## (0001)-cut slab of B4 (wurtzite, P63mc) GaN with 6 cationic layers and vacuum on both sides, 2×2 lateral supercell (A = 35 Å²), F⁻ anions added on the positive polar face and H⁺ cations on the negative one, 1 per face
r2SCAN+rVV10 results
remark: not checked against measurements; the relaxation didn't fully converge; without spin, though a triplet is lower in r2SCAN+rVV10; it may have no barrier to the lower form; only metastable
polar displacement in the film's middle as a share of the bulk's (along the bulk's direction): 90 %
polar displacement of the cations relative to the anions in the film's middle (in-plane magnitude): 0.000 Å
polar displacement of the cations relative to the anions in the film's middle (toward the positive face): 0.573 Å